Computed values

1. 4H-silicon carbide, F–vacancy complex (F_C–V_Si), 4H polytype, charge -2, spin 1/2, on the hexagonal site of Si and the quasi-cubic site of C, about C1 symmetry, nucleus: C with 3 Si at 1.79 to 1.80 Å, 3.38 Å from the atom with the most spin: PBEsol on HSE06 geometries isotropic ¹³C hyperfine coupling constant 17.3 MHz, ¹³C anisotropic hyperfine parameter b (A∥ = a + 2b) 5.62 MHz, local spin population from Voronoi analysis 0.065 electrons